DFT (r2SCAN) gives La2Ru5Ga9 in I4/mmm, tetragonal a formation energy of -0.52 eV per atom.